Task: estimate the MGGAC result for magnesium hexafluorotitanate (MgTiF₆) (#225) (remark: doubtful).
Answer: reciprocal of the direction-averaged inverse hole effective mass 3.128 m_0

Q: What does WC give for LiCuAl₂Se₄ (#121) (remark: doubtful)?
A: The reciprocal of the direction-averaged inverse hole effective mass is 0.574 m_0.

Q: What does DFT-HSE06 give for Na₂CaZnF₆ (#225) (remark: doubtful)?
A: The reciprocal of the direction-averaged inverse hole effective mass is 1.760 m_0.

Task: estimate the r²SCAN+SOC result for HgCaC₄N₄S₄ (#82) (remark: doubtful).
Answer: reciprocal of the direction-averaged inverse hole effective mass 3.207 m_0

Q: What does rev-vdW-DF2 give for ordered AgInS₁.₅Se₀.₅ (#5) (remark: doubtful: the gap is so narrow that the bands may be inverted)?
A: The reciprocal of the direction-averaged inverse hole effective mass is 0.143 m_0.

Q: What does TASK give for CaPb₂Cl₆ (#12)?
A: The reciprocal of the direction-averaged inverse hole effective mass is 2.815 m_0.

Q: What does TM give for Sc₂Hf₂O₇ (#12)?
A: The reciprocal of the direction-averaged inverse hole effective mass is 1.912 m_0.

Task: estimate the DFT-PBEsol result for Ca3BeN2O (P4/mmm).
Answer: reciprocal of the direction-averaged inverse hole effective mass 0.699 m_0, polycrystalline shear modulus in the Voigt-Reuss-Hill approximation 49.96 GPa, aggregate Young's modulus Y (VRH) 128.2 GPa, elastic stiffness coefficient c11 190.0 GPa and elastic stiffness coefficient c12 44.70 GPa

Task: estimate the DFT-PBEsol result for KNaCdTe2 (I-4m2).
Answer: reciprocal of the direction-averaged inverse hole effective mass 0.275 m_0, polycrystalline shear modulus in the Voigt-Reuss-Hill approximation 4.90 GPa, aggregate Young's modulus Y (VRH) 13.54 GPa, elastic stiffness coefficient c11 39.41 GPa and elastic stiffness coefficient c12 9.58 GPa

Q: What does DFT-PBEsol give for Pb₂BO₃Br (#150)?
A: The reciprocal of the direction-averaged inverse hole effective mass is 1.069 m_0, the polycrystalline shear modulus in the Voigt-Reuss-Hill approximation is 15.17 GPa, the aggregate Young's modulus Y (VRH) is 39.46 GPa, the elastic stiffness coefficient c11 is 72.12 GPa and the elastic stiffness coefficient c12 is 41.54 GPa.

Q: What does PBEsol+D3(BJ) give for PbHgSTe (Pmm2)?
A: The reciprocal of the direction-averaged inverse hole effective mass is 0.788 m_0.

Task: estimate the DFT-PBEsol result for ordered In₀.₂₅Ga₀.₇₅P₀.₅Sb₀.₅ (#5).
Answer: reciprocal of the direction-averaged inverse hole effective mass 0.086 m_0, polycrystalline shear modulus in the Voigt-Reuss-Hill approximation 35.90 GPa, aggregate Young's modulus Y (VRH) 90.35 GPa, maximum phonon frequency at Γ (simulation cell) 349.3 cm⁻¹, enthalpy of mixing ΔH_mix from the I4̄2d end members In₂PSb and Ga₂PSb 9.271 meV/atom and polycrystalline Poisson's ratio ν (Hill average) 0.258

Task: estimate the vdW-DF3-opt2 result for YInO₂S (#99) (remark: doubtful).
Answer: reciprocal of the direction-averaged inverse hole effective mass 0.671 m_0

Q: What does LMBJ give for Sc₂AlN₃ (#59)?
A: The reciprocal of the direction-averaged inverse hole effective mass is 0.448 m_0.

Task: estimate the r²SCAN+rVV10+SOC result for ScSeCl (Pmmn) (remark: doubtful).
Answer: reciprocal of the direction-averaged inverse hole effective mass 0.547 m_0

Q: What does DFT-PBEsol give for SrLa₂Se₄ (#227) (remark: doubtful)?
A: The reciprocal of the direction-averaged inverse hole effective mass is 0.986 m_0.

Q: What does DFT-HSE06 give for GeSn3Te3Se (Amm2) (remark: doubtful: the gap is so narrow that the bands may be inverted)?
A: The reciprocal of the direction-averaged inverse hole effective mass is 0.043 m_0.

Q: What does DFT-r2SCAN give for Al₂S₂Se (#109)?
A: The reciprocal of the direction-averaged inverse hole effective mass is 1.922 m_0 and the maximum phonon frequency at Γ (simulation cell) is 505.8 cm⁻¹.

Q: What does DFT (LDA) give for Ca₂BN₂Cl (#166) (remark: doubtful)?
A: The reciprocal of the direction-averaged inverse hole effective mass is 3.810 m_0.

Q: What does DFT (LDA) give for MgCd2BeTe4 (Pm)?
A: The reciprocal of the direction-averaged inverse hole effective mass is 0.260 m_0.

Q: What does DFT-r2SCAN give for CaMgAgAlS₄ (#82)?
A: The reciprocal of the direction-averaged inverse hole effective mass is 1.882 m_0, the maximum phonon frequency at Γ (simulation cell) is 425.5 cm⁻¹ and the enthalpy of mixing ΔH_mix from the I4̄2m end members Mg₂AgAlS₄ and Ca₂AgAlS₄ is -3.972 meV/atom.

Task: estimate the DFT (LDA) result for Na₂LaBiS₄ (#10).
Answer: reciprocal of the direction-averaged inverse hole effective mass 0.507 m_0

Task: estimate the r²SCAN+D3(BJ) result for LuNbS₂O₂ (#5).
Answer: reciprocal of the direction-averaged inverse hole effective mass 0.781 m_0

Q: What does DFT-r2SCAN give for Cs₂LiScCl₆ (#164)?
A: The reciprocal of the direction-averaged inverse hole effective mass is 2.102 m_0.